Computed values

LiY8Cu3P4O8 (P-3m1); DFT-r2SCAN; ρ_calc: 5.25 g/cm^3; energy above the convex hull of competing phases: 37 meV atom⁻¹; atomisation energy per atom: 6.05 eV atom⁻¹
spinel Lu2MgS4; DFT-r2SCAN; ρ_calc: 5.08 g/cm^3; energy above the convex hull of competing phases: -13 meV atom⁻¹; atomisation energy per atom: 5.32 eV atom⁻¹
calcium molybdenum oxide CaMo6O12 (I4/m); DFT-HSE06; ρ_calc: 6.16 g/cm^3
cubic dititanium carbide; DFT-r2SCAN; ρ_calc: 4.47 g/cm^3; atomisation energy per atom: 6.41 eV atom⁻¹; Fermi-level density of states: 0.376 per eV per atom
Mn8Sn5 intermetallic (Pnma); DFT-r2SCAN; ρ_calc: 7.15 g/cm^3; energy above the convex hull of competing phases: 6 meV atom⁻¹; atomisation energy per atom: 3.30 eV atom⁻¹; Fermi-level density of states: 0.52 per eV per atom
NaSr2CrO4(SO4)(OH) (P3_121); DFT-PBEsol; ρ_calc: 3.57 g/cm^3; energy above the convex hull of competing phases: 44 meV atom⁻¹
indium tin fluoride InSnF5 (P2/c); DFT-r2SCAN; ρ_calc: 5.04 g/cm^3; energy above the convex hull of competing phases: -1 meV atom⁻¹; atomisation energy per atom: 4.07 eV atom⁻¹
lithium lutetium silver oxide LiLu2AgO4 (P2/m); r2SCAN+rVV10; ρ_calc: 7.92 g/cm^3; atomisation energy per atom: 5.95 eV atom⁻¹
Sr4TiGeV2O12 (P4/mmm); r2SCAN+U; ρ_calc: 5.51 g/cm^3; energy above the convex hull of competing phases: 33 meV atom⁻¹
Ti3CO2 (Fddd); DFT-r2SCAN; ρ_calc: 5.23 g/cm^3; energy above the convex hull of competing phases: 51 meV atom⁻¹; atomisation energy per atom: 6.75 eV atom⁻¹; Fermi-level density of states: 0.40 per eV per atom
gadolinium scandium sulfide GdSc3S6 (P2_1/m); DFT-r2SCAN; ρ_calc: 3.92 g/cm^3; energy above the convex hull of competing phases: 17 meV atom⁻¹; atomisation energy per atom: 5.61 eV atom⁻¹
SiB2S (I-42d); DFT-r2SCAN; ρ_calc: 2.81 g/cm^3; energy above the convex hull of competing phases: 325 meV atom⁻¹; atomisation energy per atom: 5.05 eV atom⁻¹